1. one Co atom on free-standing pristine monolayer 1T-PtS2, at the transition state for passing through: r2SCAN+rVV10 distance from the sheet's mid-plane 0.17 Å, Bader charge of Co 0.82 e, Hirshfeld moment of Co 2.13 μB, net spin moment 3 μB, shortest Co-S distance 2.15 Å, shortest Co-Pt distance 2.27 Å
2. one Ru atom on free-standing graphene with a divacancy rebuilt as three pentagons and three heptagons, at the transition state for passing through: r2SCAN+rVV10 distance from the sheet's mid-plane 0.13 Å, Bader charge of Ru 0.82 e, Hirshfeld moment of Ru 0.00 μB, net spin moment 0 μB, shortest Ru-C distance 1.85 Å, deformation energy of the sheet 8.08 eV
3. Ag on free-standing divacancy graphene, at the top of the penetration barrier: r2SCAN+rVV10 distance from the sheet's mid-plane 1.36 Å, Bader charge of Ag 0.51 e, shortest Ag-C distance 2.26 Å, deformation energy of the sheet 0.73 eV
4. lone nickel (Ni) atom on free-standing pristine graphene, lattice stretched 6% in both in-plane directions, where the adatom comes to rest: r2SCAN+rVV10 (remark: this method missed its lab check) distance from the sheet's mid-plane 1.40 Å
5. one Mn atom on free-standing pristine monolayer 1H-WS2, at the transition state for passing through: r2SCAN+rVV10 distance from the sheet's mid-plane 0.00 Å, Bader charge of Mn 0.67 e, Hirshfeld moment of Mn 2.17 μB, net spin moment 3 μB, shortest Mn-W distance 2.25 Å, shortest Mn-S distance 2.38 Å
6. one Ag atom on free-standing monolayer 1T-PtS2 with two S vacancies, one in each face and as close as they can be, where it lands: r2SCAN+rVV10 (remark: this method missed its lab check) distance from the sheet's mid-plane 1.74 Å
7. one Cr atom adsorbed on 4% biaxially tensile-strained free-standing pristine monolayer h-BN, where the adatom comes to rest: r2SCAN+rVV10 (remark: this method missed its lab check) distance from the sheet's mid-plane 2.50 Å
8. single Fe atom on free-standing ML 1T-PtSe2 with a top-bottom Se vacancy pair at the shortest possible separation, at the top of the penetration barrier: r2SCAN+rVV10 distance from the sheet's mid-plane 0.09 Å, Bader charge of Fe 1.00 e, shortest Fe-Se distance 2.33 Å, shortest Fe-Pt distance 2.44 Å, deformation energy of the sheet 2.31 eV
9. single Cr adatom on suspended graphene with a Stone–Wales (55-77) defect, where the adatom comes to rest: r2SCAN+rVV10 (remark: this method missed its lab check; the atom heals the defect) distance from the sheet's mid-plane 2.37 Å
10. Al single atom on free-standing 1L h-BN with a four-atom vacancy cluster (one N plus three neighbours) terminated by 6 H, one per rim atom, where the adatom comes to rest: r2SCAN+rVV10 (remark: this method missed its lab check) distance from the sheet's mid-plane 2.58 Å
11. one K atom on free-standing monolayer h-BN with a six-atom hole (one ring) whose 6 rim atoms each carry one H, at the transition state for passing through: r2SCAN+rVV10 distance from the sheet's mid-plane 0.06 Å, Bader charge of K 0.77 e, Hirshfeld moment of K 0.17 μB, net spin moment 1 μB, shortest K-H distance 2.30 Å, shortest K-B distance 2.80 Å
12. single Zr atom on freestanding pristine graphene, where the adatom comes to rest: r2SCAN+rVV10 (remark: this method missed its lab check) distance from the sheet's mid-plane 2.01 Å
13. single Cd atom on freestanding pristine monolayer 1T-SnS2, at its most stable site: r2SCAN+rVV10 distance from the sheet's mid-plane 0.59 Å, Bader charge of Cd 0.96 e, Hirshfeld moment of Cd 0.00 μB, net spin moment 0 μB, shortest Cd-S distance 2.52 Å
14. Ir single atom on suspended monolayer h-BN containing a four-atom vacancy cluster (N + 3 nearest neighbours), where the adatom comes to rest: r2SCAN+rVV10 (remark: this method missed its lab check) distance from the sheet's mid-plane 0.00 Å
15. one Sn atom on free-standing monolayer 1H-MoS2 with two neighbouring empty S columns, at the transition state for passing through: r2SCAN+rVV10 distance from the sheet's mid-plane 0.04 Å, Bader charge of Sn 0.01 e, Hirshfeld moment of Sn 0.00 μB, net spin moment 0 μB, shortest Sn-Mo distance 2.51 Å, deformation energy of the sheet 3.98 eV
16. one Pt atom on free-standing pristine monolayer GaSe, where it lands: r2SCAN+rVV10 (remark: this method missed its lab check) distance from the sheet's mid-plane 2.16 Å
17. one K atom on free-standing monolayer 1H-TaS2 with one Ta vacancy, at its deepest site: rev-vdW-DF2 distance from the sheet's mid-plane 3.92 Å, Bader charge of K 0.87 e, Hirshfeld moment of K 0.00 μB, net spin moment 0 μB, shortest K-S distance 3.03 Å
18. single Cs adatom on a free-standing pristine 1H-WSe2 monolayer, at the top of the penetration barrier: r2SCAN+rVV10 distance from the sheet's mid-plane 0.00 Å, Bader charge of Cs 0.51 e, Hirshfeld moment of Cs 0.09 μB, net spin moment 1 μB, shortest Cs-W distance 2.50 Å, shortest Cs-Se distance 2.83 Å
19. single Au adatom on free-standing pristine monolayer 1H-WSe2 under 4% biaxial tensile strain, at the top of the penetration barrier: r2SCAN+rVV10 distance from the sheet's mid-plane 2.08 Å, Bader charge of Au -0.08 e, Hirshfeld moment of Au 0.02 μB, net spin moment 1 μB, shortest Au-Se distance 2.38 Å, shortest Au-W distance 2.61 Å
20. single indium atom on free-standing graphene with a C monovacancy under a 6% biaxial tensile strain, where the adatom comes to rest: r2SCAN+rVV10 (remark: this method missed its lab check) distance from the sheet's mid-plane 0.94 Å
21. Pd single atom on suspended monolayer h-BN containing a four-atom vacancy cluster (N + 3 nearest neighbours), where the adatom comes to rest: r2SCAN+rVV10 (remark: this method missed its lab check) distance from the sheet's mid-plane 0.02 Å
22. single Y atom on free-standing pristine h-BN monolayer, at the top of the penetration barrier: r2SCAN+rVV10 distance from the sheet's mid-plane 0.05 Å, Bader charge of Y 1.88 e, Hirshfeld moment of Y 0.05 μB, net spin moment 1 μB, shortest Y-N distance 2.12 Å, shortest Y-B distance 2.23 Å
23. single In atom on freestanding pristine monolayer 1T-SnS2, where the adatom comes to rest: r2SCAN+rVV10 (remark: this method missed its lab check) distance from the sheet's mid-plane 3.51 Å
24. one Li adatom on free-standing monolayer 1H-MoS2 with two S vacancies, one per face at the closest possible separation, under 4% biaxial tensile strain, where the adatom comes to rest: r2SCAN+rVV10 (remark: this method missed its lab check) distance from the sheet's mid-plane 2.50 Å